Formula; Space group; System; Theory; Remark; D(E) averaged from about 0.4 eV below to about 0.4 eV above E_F [states/eV per atom]
Sc2NiGa; P4/mmm, tetragonal; neutral Ni monovacancy (V_Ni), periodic cell with 32 atoms; PBEsol; -; 0.659
TaNb3Se8; R3m, rhombohedral; -; TM; doubtful: the cells may differ in a second way, such as a distortion that only some of them made, so their differences needn't come from the stated change; 0.677
Nb15Ru; Pm-3m, cubic; -; HISS; -; 1.014
Ti5Ga2Sn; Fmmm; Ge substituting for Sn, 1 in 4; LDA; -; 1.275